DFT results

one absorbed water molecule (undissociated or split into a hydroxyl pair) in amorphous InGaZnO4 prepared at a cooling rate of 3 K/ps, at a site beside a void where it rests at charge 0 as two hydroxyls, with O bonded to Ga at 1.92 Å, Zn at 1.96 Å, and O bonded to Ga at 1.92 Å, Zn at 2.06 Å, In at 2.28 Å by HISS (remark: a learned potential made the glass; not checked against measurements, and a related check on crystals missed; one site in one model) => energy of the hydroxyl pair with respect to the undissociated molecule -1.17 eV